ZnGaAlS2O2 (space group C2) (-1% biaxial strain in the (001) plane) was studied in MACE-MPA-0 (machine-learned potential), where its energy relative to the unstrained structure equals 1.700 meV atom⁻¹ and its average in-plane stress (tensile positive) equals -1.667 GPa.
ordered ZnSe0.125Te0.875 (space group P3m1, #156) (-3% biaxial strain in the (10-10) plane) was studied in PET-OMAD-S (machine-learned potential), where its energy relative to the unstrained structure equals 14.38 meV atom⁻¹ and its average in-plane stress (tensile positive) equals -2.870 GPa.
Within PET-OMAD-S (machine-learned potential), zirconium orthogermanate (space group I4_1/a, #88) (+0.8% biaxial strain in the (100) plane) is found to have an energy relative to the unstrained structure of 1.479 meV atom⁻¹ and an average in-plane stress (tensile positive) of 2.799 GPa.
Within non-SCC DFTB (tight binding), c-boron nitride (+1% uniaxial strain along [001]) is found to have an energy relative to the unstrained structure of 1.220 meV atom⁻¹ and a uniaxial stress σ (positive in tension) of 6.142 GPa.